DFT results

According to DFT-r2SCAN, an Au interstitial in 3C-SiC has an Au–C nearest-neighbour bond length for charge +1 of 2.06 angstrom.